formula; space group; case; method; vacuum work function [eV]; measured
Pt₃Ta; P2₁/m, No. 11; (001)-oriented surface; DFT (r2SCAN); 5.07; -
Pd₈Se; I4/mmm, No. 139; (310)-oriented surface; DFT (r2SCAN); 4.93; -
Fe₅GePt₆; Immm, No. 71; (100)-oriented surface; DFT (r2SCAN); 4.82; -
AlCo₄; I4/m, No. 87; (121)-oriented surface; DFT (r2SCAN); 4.94; -
LaInO; P4/nmm; (100) surface; DFT (r2SCAN); 2.35; -
Au₆Ca; C2/c, No. 15; (44-1)-oriented surface; DFT (r2SCAN); 4.33; -
Pd₁₂Sn₃Ta; P4/mmm, No. 123; (112)-oriented surface; RPBE; 4.39; -
S₂Se₃Y₄; C2/m, No. 12; (31-2)-oriented surface; DFT (r2SCAN); 2.83; -
YRh3; P63/mmc; (10-12) surface; r2SCAN+rVV10; 3.89; -
eta-Mn₃N₂; -; (112)-oriented surface; DFT (r2SCAN); 3.85; -
Ru; Fm-3m, No. 225; (211)-oriented surface; DFT (r2SCAN); 4.55; Ru (hcp, P63/mmc): work function 4.52 eV (photoelectric)
BaGaPt; P2₁3, No. 198; (201)-oriented surface; DFT (r2SCAN); 2.94; -
C₄Ta₂V₃; C2/m, No. 12; (101)-oriented surface; DFT (r2SCAN); 3.67; -
ORuZr₆; P-1, No. 2; (11-1)-oriented surface; DFT (r2SCAN); 4.01; -
Al₃Os; P4₂/mnm, No. 136; (111)-oriented surface; r2SCAN+rVV10; 4.39; -
Hf₂InNb; Cmcm, No. 63; (110)-oriented surface; r2SCAN+rVV10; 4.14; -
Ba₂PdSr; Immm, No. 71; (001)-oriented surface; DFT (r2SCAN); 2.14; -
GaPd₂Zr; Fm-3m, No. 225; (311)-oriented surface; DFT (r2SCAN); 4.16; -
Si₄Ti₅; P4₁2₁2, No. 92; (100)-oriented surface; DFT (r2SCAN); 4.21; -
HfIr₃Zr₂; Immm, No. 71; (001)-oriented surface; DFT (r2SCAN); 4.00; -
CTa₂Ti; Cmmm, No. 65; (021)-oriented surface; r2SCAN+rVV10; 4.56; -
BaGe₂Li₂Mg₂; R-3m, No. 166; (0001)-oriented surface; r2SCAN+rVV10; 1.65; -
CuPdSr; Imma, No. 74; (101)-oriented surface; DFT (r2SCAN); 2.54; -
B₃Ir₇Sn₄; P6₃/m, No. 176; (11-20)-oriented surface; DFT (r2SCAN); 4.74; -
BaCu₃Si₂; Cmcm, No. 63; (111)-oriented surface; DFT (r2SCAN); 2.52; -
C₂Hf₄N; C2/m, No. 12; (001)-oriented surface; DFT (r2SCAN); 4.34; -
PPd₅Sc; P4/mmm, No. 123; (001)-oriented surface; DFT (r2SCAN); 5.28; -
Li3LaPt2; C2/m; (001) surface; DFT (r2SCAN); 2.75; -
Ag₄In₃Li₂; C2/m, No. 12; (310)-oriented surface; DFT (r2SCAN); 4.13; -
I₂La₂N; R-3m, No. 166; (0001)-oriented surface; r2SCAN+rVV10; 4.55; -
La3Ge5; Fdd2; (100) surface; DFT (r2SCAN); 3.40; -
Se₆Ta₂Zr; C2/m, No. 12; (20-1)-oriented surface; r2SCAN+D4; 4.96; -